Computed values

compound  case  theory  remark  0 K thermochemical threshold energy [eV]
gas-phase dissociative electron attachment e⁻ + Ti(NH2)(NMe2)2 → Ti(NH2)(NMe2)⁻ + NMe2  -  PBE0-D3(BJ)//ωB97X-D3(BJ)  not checked against measurements  3.17
gas-phase dissociative ionization e⁻ + TiCl2(NMe2)2 → TiCl(NMe2)2⁺ + Cl + 2 e⁻  -  ωB97M-V//ωB97X-D3(BJ)  not checked against measurements  11.04
gas-phase EI fragmentation pathway CH2FCN + e⁻ → CH2CN + F⁺ + 2e⁻  parent molecule: fluoroacetonitrile  PBE0-D3(BJ)//ωB97X-D3(BJ)  -  21.47
gas-phase DEA reaction TaF5 + e⁻ → TaF4 + F⁻  -  B2GP-PLYP-D3(BJ)//ωB97X-D3(BJ)  not checked against measurements  2.67
the gas-phase ion-pair formation e⁻ + SeBr(NH2) → SeBr⁺ + NH2⁻ + e⁻  -  PBE0-D3(BJ)//ωB97X-D3(BJ)  not checked against measurements  11.03
the gas-phase dissociative ionization e⁻ + Ir(iPr-amd)(CO) → Ir(CO)⁺ + iPr-amd + 2 e⁻  iPr-amd: N,N'-diisopropylacetamidinato  ωB97M-V//ωB97X-D3(BJ)  not checked against measurements  12.01
gas-phase dissociative electron attachment e⁻ + SeMeBr → SeBr⁻ + CH3  -  B2GP-PLYP-D3(BJ)//ωB97X-D3(BJ)  not checked against measurements  0.10
gas-phase EI fragmentation pathway HfH2Cl2 + e⁻ → HfH2Cl + Cl⁺ + 2e⁻  -  B2GP-PLYP-D3(BJ)//ωB97X-D3(BJ)  not checked against measurements  18.44